Simulation summary

compound; symmetry; case; method; remark; result
RhV3Hf2; R-3m; neutral Rh-on-vanadium antisite defect, 24-site supercell; r2SCAN-L; -; density of states within about 0.4 eV of the Fermi energy 0.909 states/eV per atom
Zr2B; R-3m; C incorporated on the B sublattice, on 1 of 8 sublattice sites; r2SCAN; -; ΔE_sub 1.46 eV
FeBaSi3; I4mm; -; PBEsol+SOC; -; density of states within about 0.2 eV of the Fermi energy 0.803 states/eV per atom
Pd5Au7; C2/m; -; r2SCAN; -; "lattice constant a 14.68 Å; unit-cell parameter b 2.857 Å; unit cell dimension c 10.62 Å; density 16.11 g/cm3; mean nearest-neighbour (NN) spacing 2.815 Å; interaxial angle β in the conventional cell 117.8 °"
InAuPd; R-3m; (11-20) slab, film 6.6 angstroms in thickness; HSE06; -; calculated band gap 0.00 eV
Al3CuNi2; P21/m; neutral Cu-on-Ni antisite defect (site 1 of 2), 24-site supercell; HSE06; -; density of states within about 0.4 eV of the Fermi energy 0.213 states/eV per atom
GaY2Si2; Immm; (100) slab, film 8.0 angstroms in thickness; HSE06; doubtful: it includes the strain energy of another functional's geometry; γ_surf 1.37 J/m2
Au2NiLa; Cmcm; (010) slab, film 14.6 angstroms in thickness; r2SCAN; -; γ_surf 1.09 J/m2
ZnAg2Ca3; Cmmm; neutral Ag vacancy, 24-site supercell; r2SCAN; -; density of states within about 0.4 eV of the Fermi energy 0.694 states/eV per atom
Zn3CdMg2O6; Pm; neutral Mg vacancy (site 1 of 2), 24 atoms per supercell, pure elements as reference; r2SCAN; -; formation energy E_f 8.75 eV
Rh2Pt2Ca3Ge4; Immm; neutral Pt-on-Rh antisite defect, 33 atoms per supercell, pure elements as reference; HSE06; doubtful: it includes the strain energy of another functional's geometry; formation energy E_f 0.15 eV
AuRhNb; I4mm; (110) slab, film 4.7 angstroms in thickness; HSE06; -; calculated band gap 0.00 eV
Zn2Cd4Se5Te; Cm; neutral Zn vacancy (next to 2 Se and 2 Te), 36-site supercell; HSE06; -; "calculated largest spacing between adjacent energy levels near the Fermi level 0.872 eV; calculated occupied-unoccupied gap 0.000 eV; largest atomic spin magnetic moment 0.439 μB"
Al5NiCo2Ir2; -; (110)-oriented film, approximately 8 Å in thickness, {101}-oriented with respect to the parent tetragonal axes; BLYP; -; work function Φ 4.10 eV
Ba2N; R-3m; (10-11) surface, 6.7 Å film; PBEsol; -; density of states within about 0.2 eV of the Fermi energy 0.547 states/eV per atom
Ca2PbI6; P-31m; sheet, 2 layers; r2SCAN+D3(BJ); -; ionisation energy 6.67 eV
SnIn2Cd2Sr8Si3; Fmm2; -; PET-OMAD-S (machine-learned potential); -; mean atomic volume 31.5 Å³/atom
Cd2MgSe3; Imm2; -; r2SCAN; -; "calculated largest spacing between adjacent energy levels near the Fermi level 1.695 eV; calculated occupied-unoccupied gap 1.695 eV"
Al4Ir3; R-3m; -; mBEEF; -; density of states within about 0.2 eV of the Fermi energy 0.421 states/eV per atom
VNbO5; P4/nmm; (100) slab, film 6.8 angstroms in thickness; SevenNet-l3i5+D3(BJ) (machine-learned potential); -; γ_surf 0.64 J/m2
YInSnBr6; P312; (11-20) surface, 14.8 Å film; LDA; -; electron affinity χ 3.38 eV
Mo3WSe4Te4; Pmm2; neutral Se vacancy (next to 2 Mo and 1 W), 24-site supercell; DD-RSH-CAM; -; "calculated largest spacing between adjacent energy levels near the Fermi level 0.616 eV; calculated occupied-unoccupied gap 0.616 eV"
Mo6NbTaTi; Fmm2; (010) slab, film 13.3 angstroms in thickness; PBEsol; -; work function Φ 4.69 eV
MoHfSi4; P4/mmm; (110) slab, film 6.8 angstroms in thickness; r2SCAN; -; density of states within about 0.2 eV of the Fermi energy 0.601 states/eV per atom